First-principles data

formula & symmetry & case & functional & remark & result \\
\hline
Ni$_{3}$B$_{2}$ & Immm & ε = +2% along [001], all other strain components zero & r2SCAN & - & near-Fermi-level density of states (DOS, window half-width ≈ 0.2 eV) 0.364 states/eV per atom; energy relative to the unstrained structure 3.775 meV atom⁻¹; uniaxial stress (tension positive) 6.953 GPa \\
FeY$_{2}$C & Immm & - & r2SCAN & - & magnetic moment per atom 0.4 μB/atom \\
Hg$_{2}$Cd$_{3}$S$_{5}$ & Imm2 & (001)-plane biaxial strain: +1.5%, cell clamped out of plane & Stillinger-Weber (force field) & - & energy relative to the unstrained structure 5.059 meV atom⁻¹; average in-plane normal stress (+ tensile, − compressive) 2.098 GPa \\
1T-titanium diselenide & - & uniaxial [1$\bar{1}$00] strain of +0.75% & vdW-DF3-opt1 & - & near-Fermi-level density of states (DOS, window half-width ≈ 0.2 eV) 0.311 states/eV per atom; mean Fermi velocity ⟨v$_{F}$⟩ 3.379 10⁵ m/s \\
SnTaHfS$_{6}$ & P3m1 & - & HSE06+D3(BJ) & doubtful: it includes the strain energy of another functional's geometry & formation energy from the elements -1.2 eV atom⁻¹ \\
Zn$_{3}$AuSr$_{4}$ & Pmm2 & - & AM05 & doubtful: it includes the strain energy of another functional's geometry & formation energy from the elements -0.3 eV atom⁻¹ \\
C6H4ClNO & P21 & at 1 GPa & rVV10 & - & calculated electronic band gap 0.8 eV \\
LaGdNi4Ga2 & P-6m2 & - & PBEsol+U & - & calculated electronic band gap 0.0 eV \\
ZnMn$_{3}$C$_{2}$ & P6$_{3}$/mmc & AFM stacking of FM (11$\bar{2}$0) layers & HSE06 & - & cell volume per atom 11 Å³/atom \\
Sn$_{2}$ZrSSe$_{5}$ & P3m1 & - & PET-OMat-S (machine-learned potential) & doubtful: it includes the strain energy of another functional's geometry & formation energy from the elements -0.7 eV atom⁻¹ \\
MgLa2ZrO6 & R-3 & +0.5% biaxial strain in the (0001) plane & HSE06 & - & onset of the high-absorption region (α ≥ 10/μm) 6.607 eV; reflectance (589 nm) 11.44 %; refractive index at 589 nm 2.022; extinction coefficient κ (λ = 589 nm) 0.000; refractive index at 193 nm 2.745; extinction coefficient κ (λ = 193 nm) 0.059 \\
Sc2MnCuSi4 & Amm2 & -1.2% biaxial strain in the (001) plane & r2SCAN & - & near-Fermi-level density of states (DOS, window half-width ≈ 0.2 eV) 0.479 states/eV per atom; energy relative to the unstrained structure 4.697 meV atom⁻¹; average in-plane normal stress (+ tensile, − compressive) -4.229 GPa \\
Ti2NiAl2 & R3m & - & SevenNet-0 (machine-learned potential) & - & lowest q = 0 optical phonon frequency ν$_{opt}$ (minus sign if imaginary) 52.15 cm-1 \\
TiAl3-type Pd3In & I4/mmm & +3% uniaxial strain along [100], other dimensions held & PBEsol & - & near-Fermi-level density of states (DOS, window half-width ≈ 0.2 eV) 0.434 states/eV per atom; mean Fermi velocity ⟨v$_{F}$⟩ 6.000 10⁵ m/s; energy relative to the unstrained structure 8.844 meV atom⁻¹; uniaxial stress (tension positive) 6.167 GPa \\
Ga$_{2}$Cr$_{5}$C$_{3}$ & R$\bar{3}$m & - & PBEsol+DMFT & - & largest screened d-shell local moment in the paramagnetic phase 0.514 Bohr magnetons; largest instantaneous d-shell magnetic moment 1.978 Bohr magnetons; quasiparticle mass renormalisation 1.422 \\
PtTa$_{2}$ & I4/mmm & - & HSE06 & doubtful: it includes the strain energy of another functional's geometry & formation energy from the elements -0.5 eV atom⁻¹ \\